NiFe2O4 in C2/m, monoclinic | r²SCAN+U | largest atom-resolved magnetic moment: 3.90 μB | J_s: 0.00 T | ferromagnetic stabilization energy relative to the lowest competing magnetic order: -184 meV per magnetic atom; vs experiment: NiFe2O4 (inverse spinel, Fd-3m): ordered moment = 4.86 μB (for Fe, tetrahedral A site, neutron diffraction); NiFe2O4 (trevorite, Fd-3m): saturation magnetisation = 0.339 T
VPt2Al3 in P21/m, monoclinic | DFT (r2SCAN) | largest atom-resolved magnetic moment: 2.20 μB | J_s: 0.00 T | absolute value of the spin polarization at E_F: 0.00 % | ferromagnetic stabilization energy relative to the lowest competing magnetic order: -28 meV per magnetic atom
CuCoIn2Se5 in P1, triclinic | r²SCAN+rVV10 (remark: the magnetic order is undecided) | largest atom-resolved magnetic moment: 1.01 μB | J_s: 0.01 T | absolute value of the spin polarization at E_F: 4 % | ferromagnetic stabilization energy relative to the lowest competing magnetic order: 0.0 meV per magnetic atom
Co2Ni3In in P-3m1 | DFT (r2SCAN) (remark: the magnetic order is undecided) | largest atom-resolved magnetic moment: 2.09 μB | J_s: 0.77 T | absolute value of the spin polarization at E_F: 55 % | ferromagnetic stabilization energy relative to the lowest competing magnetic order: 0.0 meV per magnetic atom